DFT results

reduced-density amorphous InGaZnO$_4$ (ρ = 5.53 g cm⁻³), O atom (bonded to 1 Ga and 2 Zn at 1.83 to 1.90 Å), pristine structure from quench run 4 by r2SCAN meta-GGA (remark: such values missed their lab check; a learned potential made the glass) => ¹⁷O quadrupole coupling constant (C_Q) 5.38 MHz, η$_Q$ 0.34